We ran SCAN on the (110) surface of Nb (Im-3m) (13.8 Å film) (remark: doubtful: it includes the strain energy of another functional's geometry) and found that its E_surf is 2.16 J/m². In experiments on Nb (Im-3m), the mean surface energy is 2.21 J/m² (at melting point, in vacuum, zero creep).
When a substitutional In impurity at the Si site in zinc-blende Si₀.₅Ge₀.₅ (substitution level 1/27) is calculated with PBE, the a-axis lattice constant is 5.631 Å, the mean distance between the dopant and its 4 nearest neighbours is 2.573 Å and the atomic volume change ΔΩ/Ω0 is 1.077 %.
We ran LDA on the (112̄0) facet of CuPt-ordered GaAs₀.₅Sb₀.₅ (8.5 Å slab) and found that its IP is 4.86 eV.
When the (112̄0) facet of trigonal Zn₃SSe₂ (P3m1, No. 156) (8.0 Å slab) is calculated with PBE+D4, the E_vac − E_CBM is 3.81 eV.
When FePtNi2 (Pmmm) is calculated with LDA (remark: without LO-TO splitting), the maximum zone-center phonon frequency (no LO-TO splitting) is 260 cm-1.
When a neutral Cu-on-Sb antisite in CuMnSb (I-4m2) (24-atom cell, from the pure elements) is calculated with r²SCAN (remark: doubtful: it includes the strain energy of another functional's geometry), the E_form is 1.35 eV.
When Ge3Hf3N8 (C2) is calculated with LAK, the direction-averaged hole mass mh (harmonic mean) is 1.018 m_e.
We ran PBEsol on the (112̄0) facet of rhombohedral RbGdSe₂ (R3̄m, No. 166) (6.3 Å slab) and found that its magnetization M is 1.75 μ_B/atom.